Computed values

r2SCAN+rVV10 gives Ba₈Sb₃AsBr₄ [R3̄m, #166] an electron occupation of the 4s subshell per arsenic atom of 1.8, a band center ε_4s − E_VBM of occupied As states of -8.55 eV, an electron occupation of the 4p subshell per arsenic atom of 5.0, a band center ε_4p − E_VBM of occupied As states of -0.57 eV, an electron occupation of the 4p subshell per bromine atom of 5.8 and a band center ε_4p − E_VBM of occupied Br states of -4.38 eV.
r2SCAN+U predicts that Cu₂BiF₈ [I222, #23] has an electron occupation of the 6s subshell per bismuth atom of 1.5, a Bi 6s-band center vs. EF (occupied states) of -7.87 eV, an electron occupation of the 6p subshell per bismuth atom of 0.9, a Bi 6p-band center vs. EF (occupied states) of -4.85 eV, an electron occupation of the 3d subshell per copper atom of 9.1 and a Cu 3d-band center vs. EF (occupied states) of -3.08 eV.
DFT (r2SCAN) predicts that SnNiCuS₄ [Imma, #74] has an electron occupation of the 3d subshell per copper atom of 9.6, a Cu 3d-band center vs. EF (occupied states) of -2.21 eV, an electron occupation of the 3d subshell per nickel atom of 8.5, a Ni 3d-band center vs. EF (occupied states) of -2.71 eV, an electron occupation of the 5s subshell per tin atom of 1.2 and a Sn 5s-band center vs. EF (occupied states) of -8.60 eV.
DFT (r2SCAN) predicts that Cu₂BiO₄ [I4₁/a, #88] has an electron occupation of the 2p subshell per oxygen atom of 5.0 and a band center ε_2p − E_VBM of occupied O states of -3.76 eV.
r2SCAN+rVV10 predicts that C8H14F3PS [P-1] has an electron occupation of the 2p subshell per carbon atom of 2.9, a band center ε_2p − E_VBM of occupied C states of -4.68 eV, an electron occupation of the 1s subshell per hydrogen atom of 0.7, a band center ε_1s − E_VBM of occupied H states of -4.54 eV, an electron occupation of the 3p subshell per phosphorus atom of 2.4 and a band center ε_3p − E_VBM of occupied P states of -5.40 eV.
DFT (r2SCAN) predicts that Co6Al19 [C2/m] has an electron occupation of the 3d subshell per cobalt atom of 8.1, a Co 3d-band center vs. EF (occupied states) of -2.22 eV, an electron occupation of the 3p subshell per aluminum atom of 2.2 and an Al 3p-band center vs. EF (occupied states) of -4.43 eV.
r2SCAN+rVV10 gives Bi₂PrK₃Se₆ [C2/m, #12] an electron occupation of the 4p subshell per selenium atom of 4.8 and a band center ε_4p − E_VBM of occupied Se states of -1.39 eV.
r2SCAN+rVV10 gives Sr2PtBi2 [C2/m] an electron occupation of the 5d subshell per platinum atom of 9.3, a Pt 5d-band center vs. EF (occupied states) of -2.97 eV, an electron occupation of the 6s subshell per bismuth atom of 1.8, a Bi 6s-band center vs. EF (occupied states) of -11.09 eV, an electron occupation of the 6p subshell per bismuth atom of 4.1 and a Bi 6p-band center vs. EF (occupied states) of -2.61 eV.
DFT (r2SCAN) predicts that RuCoP [F4̄3m, #216] has an electron occupation of the 3d subshell per cobalt atom of 7.9, a Co 3d-band center vs. EF (occupied states) of -1.55 eV, an electron occupation of the 4d subshell per ruthenium atom of 7.3, a Ru 4d-band center vs. EF (occupied states) of -2.87 eV, an electron occupation of the 3p subshell per phosphorus atom of 3.5 and a P 3p-band center vs. EF (occupied states) of -5.57 eV.
DFT (r2SCAN) predicts that In₅CuNiLa [Imm2, #44] has an electron occupation of the 5d subshell per lanthanum atom of 2.1, a La 5d-band center vs. EF (occupied states) of -2.20 eV, an electron occupation of the 4f subshell per lanthanum atom of 0.2, a La 4f-band center vs. EF (occupied states) of -1.28 eV, an electron occupation of the 3d subshell per nickel atom of 8.9 and a Ni 3d-band center vs. EF (occupied states) of -1.82 eV.
r2SCAN+rVV10 predicts that chalcopyrite InLiTe₂ has an electron occupation of the 5s subshell per indium atom of 1.1, a band center ε_5s − E_VBM of occupied In states of -5.60 eV, an electron occupation of the 5p subshell per indium atom of 1.7, an electron occupation of the 5s subshell per tellurium atom of 1.7, a band center ε_5s − E_VBM of occupied Te states of -10.31 eV and an electron occupation of the 5p subshell per tellurium atom of 4.6.
DFT (r2SCAN) predicts that Zr2Ru12P7 [P-6] has an electron occupation of the 4d subshell per zirconium atom of 2.9, a Zr 4d-band center vs. EF (occupied states) of -2.69 eV, an electron occupation of the 4d subshell per ruthenium atom of 7.2, a Ru 4d-band center vs. EF (occupied states) of -3.01 eV, an electron occupation of the 3p subshell per phosphorus atom of 3.3 and a P 3p-band center vs. EF (occupied states) of -5.57 eV.